Calculations on YRu2Ge2 (space group I4/mmm) with MACE-MPA-0 (machine-learned potential) yield a min. optical phonon freq. at Γ (imag. as negative) of 89.29 cm^-1.

With GFN1-xTB (tight binding), we obtain for AlB6N4P3 (space group R3m) (-1.5% biaxial strain in the (0001) plane) a volume of 9 Å³/atom.

Calculations on Ga6HfZr (space group P4/mmm) with PET-OMat-S (machine-learned potential) yield an E_form of -0.4 eV atom⁻¹.

Calculations on Rh2ZnAl (space group P4/mmm) with HSE yield a bulk elastic modulus of 202 GPa.